PBEsol predicts that nitrogen replacing sulfur in ordered Li2S0.5Se0.5 in R-3m (site fraction 1/4) has a M_tot per cell of 0.941 μ_B and a maximum local spin moment of 0.513 μ_B.
LDA predicts that SnGe3HfSiN8 in Pm (remark: doubtful: it includes the strain energy of another functional's geometry) has a heat of formation of -0.6 eV/atom.
BLYP+D3(BJ) gives In3AlP3Sb in Aem2 a heat of formation of -0.3 eV/atom.
r2SCAN predicts that the neutral sodium vacancy (11-fold site) in Na6S5O in P31m (cell size N_atoms = 36) has an average outward breathing displacement of the defect's nearest neighbours of 0.693 Å and a largest host-atom relaxation distance of 0.733 Å.
WC predicts that a (010) slab of Ga3PAsSb in Imm2 (6.1 Å slab) (remark: doubtful: it includes the strain energy of another functional's geometry) has a surface energy γ of 0.7 J m-2.
r2SCAN predicts that hafnium titanium tin oxide (HfTiSn2O8) in Imm2 has an average nearest-neighbor distance around Sn (CN = 6) of 2.067 Å.
LDA predicts that Li2TaNbO6 in Amm2 has a computed bandgap energy of 3.3 eV.
MACE-MPA-0 (machine-learned potential) predicts that bismuth replacing niobium (site 1 of 2) in ordered Ta0.5Nb0.5N in P-6m2 (site fraction 1/12) has a substitutional energy of 5.8 eV.